Calculations on In-site Hf with added H close to the a-HfO2/a-In2O3 interface (within non-crystalline In2O3, 3.0 Å from interface no. 1) with r²SCAN (remark: one site in one model; the glass itself may hold the carrier; includes a wider rearrangement of the stack; the same calculation in HSE06 missed its lab check) yield a transition level above valence band of amorphous In2O3 (+4/+2) of 0.20 eV.
With ωB97M-V/SMD//B3LYP-D4 with no outer waters, we obtain for the formation of [Fe(NH2OH)(H2O)5]³⁺ from [Fe(H2O)6]³⁺ and NH2OH in water with loss of H2O (ligand, in any protonation state: hydroxylamine) (remark: this method missed its lab check; the method's mean absolute error on like measurements is 8.1 log units) a log10 of the binding constant at 25 °C of 7.6 and a standard Gibbs energy of reaction at 25 °C of -43.6 kJ/mol.
With ωB97M-V//ωB97X-D3(BJ), we obtain for H atom loss from gaseous CH2NH2 to form NH2CH (parent molecule: aminomethyl radical) (remark: not checked against measurements) a bond dissociation energy at 0 K of 3.07 eV.
With r²SCAN, we obtain for an O atom (bonded to 3 In and 1 Zn; 3.63 Å from the defect) at an O vacancy holding two H (charge +2; as one H on metal and a hydroxyl; the missing O was bonded to 1 In, 1 Ga and 2 Zn; nearest metals Ga at 1.8 Å, Zn at 2.1 Å, In at 2.3 Å, Zn at 2.5 Å and Zn at 3.3 Å) in amorphous InGaZnO4 (cooled at 270 K/ps) (remark: such values missed their lab check; a learned potential made the glass) a quadrupole coupling C_Q of ¹⁷O of 1.99 MHz and a field-gradient asymmetry η of 0.46.
Calculations on an In atom (neighbours O at 2.11, 2.14 and 2.19 Å; H at 1.91 Å; nearest metal Zn at 3.06 Å; 1.91 Å from the defect) with the most spin in its sphere at an O vacancy holding one H (charge 0; as H on metal; the missing O was bonded to 3 In; nearest metals In at 2.0 Å, In at 2.0 Å, In at 2.7 Å, In at 3.4 Å and In at 3.5 Å) in amorphous In-Zn-O with In:Zn = 2:1 with HSE06 on r2SCAN geometries (remark: a learned potential made the glass; it may ionize in a larger cell; this form is never the stable one in HSE06) yield a net s spin on the atom (in its PAW sphere) of 0.093 electrons, a net p spin on the atom (in its PAW sphere) of 0.085 electrons and a net d spin on the atom (in its PAW sphere) of 0.004 electrons.
Calculations on gaseous NiCl2 (name: nickel dichloride) with binary-encounter-Bethe (BEB) theory on Hartree-Fock orbitals with an ωB97M-V threshold (remark: not checked against measurements; Hartree-Fock's electronic state may differ from DFT's) yield a peak total electron-impact ionization cross section of 8.80 Å² and an electron energy at the peak of the ionization cross section of 75 eV.
Calculations on ReGa3 (P42/mnm) (r2SCAN structure) with r2SCAN + SOC yield a product ρλ of resistivity and mean free path (constant mean free path, along a) of 40.3 ×10⁻¹⁶ Ω m², a product ρλ of resistivity and mean free path (constant mean free path, along c) of 40.6 ×10⁻¹⁶ Ω m² and a product ρλ of resistivity and mean free path (constant mean free path, from the conductivity's mean over directions) of 40.4 ×10⁻¹⁶ Ω m².
Calculations on the aqueous cleavage of the Si-Si bond of Si(OSiH3)(SiH3)(OH)-SiH3 (a cluster model of silicon with oxygen) by OH⁻ (3 additional explicit water molecules, 1 M etchant, associative mechanism) with LC-ωPBE-D3(BJ)/SMD//B3LYP-D4 (remark: this method missed its lab check; the change with temperature is unreliable) yield a log10 of the Eyring rate per bond in s⁻¹ (80 °C, 1 mol/L of etchant) of 4.6.
Calculations on intermetallic SrAu5 (P6/mmm, hexagonal) (at the r2SCAN equilibrium geometry) with r2SCAN + Boltzmann transport with a constant relaxation time (remark: this method missed its lab check on Hall coefficients for a constant mean free path) yield an ordinary weak-field Hall coefficient at 295 K (negative if electron-like) (field along a) of -0.276 ×10⁻¹⁰ m³/C, an ordinary weak-field Hall coefficient at 295 K (negative if electron-like) (field along c) of -1.92 ×10⁻¹⁰ m³/C and an ordinary weak-field Hall coefficient at 295 K (negative if electron-like) (averaged over directions) of -0.824 ×10⁻¹⁰ m³/C.
Calculations on sodium in an interstitial position (Na_i) in B-Ta2O5 with r2SCAN with HSE06 band edges (remark: a lower state may be missing; a further charge may be stable) yield a highest stable charge of 1 e and a lowest stable charge of 0.00 e.
With transition-state theory on ωB97M-V//PBE0-D3(BJ), we obtain for the gas-phase reaction MoO2F2 + SiH4 → MoO2HF + SiH3F (remark: not checked against measurements) a log10 of the rate per molecule in s⁻¹ under 100 Pa of the co-reactant (200 °C) of -4.7, a log10 of the rate per molecule in s⁻¹ under 100 Pa of the co-reactant (300 °C) of -3.4 and a log10 of the rate per molecule in s⁻¹ under 100 Pa of the co-reactant (400 °C) of -2.5.
Calculations on an In atom (bonded to 4 O and 1 H; to 5 O without the defect; 1.79 Å from the defect) at an O vacancy holding two H (charge 0; as two H on metals; the missing O was bonded to 2 In and 2 Zn; nearest metals Zn at 1.9 Å, In at 2.2 Å, Zn at 2.5 Å, In at 2.5 Å and Zn at 3.0 Å) in amorphous In-Ga-Zn oxide (In:Ga:Zn = 3:1:1) with LAK on r2SCAN geometries (remark: such values missed their lab check, which had only other elements; a learned potential made the glass) yield a quadrupole coupling C_Q of ¹¹⁵In of 292 MHz.
Calculations on tetrakis(dimethylamido)hafnium adsorbed on a full inhibitor layer of butylphosphonic acid (bound by BuPO3H2 + OH* → PC4H10O3* + H2O; 0.7 per nm²) on methylated a-SiO2 (SiOCH model) with 2.8 Si-CH3 and 1.4 OH per nm² (surface cell area 1.45 nm², p = 10 Pa) with transition-state theory on rev-vdW-DF2//r2SCAN+rVV10 (remark: not checked against measurements; one patch of a glass that a learned potential made; the slab may have a lower form; with estimated vibrations) yield a log10 of the equilibrium fractional coverage by the intact molecule, ignoring reactions (250 °C) of -9.5.
Calculations on an unsupported (110) nanosheet comprising 4 cationic layers of orthorhombic Pbcn-ZrO2 (Miller indices referred to a 5.0 × 5.6 × 5.2 Å cell, clean surface) with r2SCAN+rVV10 (remark: not checked against measurements; the Pbcn crystal isn't quite a minimum; it may have no barrier to the lower form; only metastable) yield an effective coordination number in cation layer 1 (counted from the surface, mean of both faces) of 5.4 and an effective coordination number in cation layer 2 (counted from the surface, mean of both faces) of 6.1.
With HSE06, we obtain for aluminum-site zinc (ZnAl) in corundum (Al2O3) (charge 0, spin 1/2, about C1 symmetry, nucleus: O with 3 Al at 1.83 to 1.92 Å and 1 Zn at 1.94 Å, 2.71 Å from the atom with the most spin) an isotropic ¹⁷O hyperfine coupling a of -9.04 MHz, an axial ¹⁷O hyperfine coupling b (A∥ = a + 2b) of -11.5 MHz, a quadrupole coupling eQVzz/h of ¹⁷O of 2.69 MHz, a field-gradient asymmetry η of 0.79, a net spin on the atom (in its Voronoi cell) of 0.064 electrons and a net s spin on the atom (in its PAW sphere) of 0.002 electrons.
With r²SCAN, we obtain for a nickel self-interstitial (Ni_i) in intermetallic Al3Ni (Pnma, orthorhombic) (remark: not checked against measurements) a migration volume (along b) of 3.7 Å³, a Vineyard attempt frequency (along b) of 4.2 THz and a magnitude of the saddle's imaginary frequency (along b) of 1.9 THz.